Simulation summary

DFT-LDA predicts that cesium hexafluorogermanate in Fm3̄m, #225 has a computed band gap of 6.6 eV.

hybrid DFT (HSE06) predicts that intermetallic BaRhZn₂ in R3̄m, #166 has a computed band gap of 0.0 eV.

OFR2 predicts that Cu3Ni3Sn2 in Fmmm (-3% biaxial strain in the (100) plane) has a computed band gap of 0.0 eV.

DFT (r2SCAN) gives intermetallic FeRh₃Al₂ in P4/mmm, #123 (under uniaxial strain of -3% in the [100] direction) a computed band gap of 0.0 eV.

hybrid DFT (HSE06) predicts that As2 In3 P2 Sb1 in Amm2, #38 (using the In₃GaP₂As₂ cell parameters) has a computed band gap of 0.0 eV.

TASK gives Na2InYI6 in R3 (on the lattice of Na2InBiI6) a computed band gap of 3.8 eV.

hybrid DFT (HSE06) gives hafnon (hafnium silicate) (under uniaxial strain of -3% in the [110] direction, other dimensions fixed) a computed band gap of 7.3 eV. As measured, unstrained HfSiO4 (amorphous) has a band gap of 6.0 eV.

HISS gives Ag1 Cd1 Cu1 Si1 Te4 in I4̄, #82 a computed band gap of 1.5 eV.

hybrid DFT (HSE06) gives As1 Bi2 Ga3 in P3m1, #156 (using the Ga₃AsSb₂ cell parameters) a computed band gap of 0.0 eV.

GW (G0W0 from HSE06) gives MgIn₂SnAs₄ (magnesium indium tin arsenide) in I4̄2m, #121 (biaxially strained by +0.5% in the (001) plane) a computed band gap of 1.0 eV.

WC predicts that Ca1 Cl2 Cs2 I2 in I4/mmm, #139 has a computed band gap of 4.3 eV.

hybrid DFT (HSE06) gives ordered Zn₀.₂₅Cd₀.₇₅S₀.₂₅Se₀.₅Te₀.₂₅ in Cm, #8 (under uniaxial strain of +1% in the [010] direction) a computed band gap of 1.4 eV.